Ir4ZnGa3 (space group P4/mmm)
functional: hybrid DFT (HSE06)
density of states within about 0.2 eV of the Fermi level: 0.107 states/eV per atom

CaCoS2O8 (space group C2/m), -0.5% [100] uniaxial strain
functional: hybrid DFT (HSE06)
largest spin moment on one atom: 2.769 μB
energy relative to the unstrained cell: 0.154 meV/atom
uniaxial stress, positive in tension: -0.384 GPa